Calculated properties

Al5P2AsN2 in I-4m2, pressure: 3 GPa; vdW-DF3-opt1; volume 15.8 Å³/atom
VTaAsP in Imm2; DFT-PBEsol; volume 15.0 Å³/atom